Simulation summary

Ti2Si2MoC5 in P3m1, P3m1 order with 12% unlike pairs; DFT (PBEsol); volume per atom: 11.8 Å³/atom
Rb2TeSeS4 in P1, +1.2% uniaxial strain along [001]; DFT (r2SCAN); volume per atom: 31.9 Å³/atom